First-principles data

According to r²SCAN, TaWV2GeSi (space group Pm, no. 6) has a mean distance between the tungsten site and the 5 closest atoms of 2.585 angstrom.
At the r2SCAN+rVV10 level, WOF4 (space group C2/c) shows a mean distance between the tungsten site and the 5 closest atoms of 1.829 angstrom.